First-principles data

crystal	symmetry	method	volume [Å³ per atom]
Sc3S4	C2/m	r2SCAN+rVV10	19.9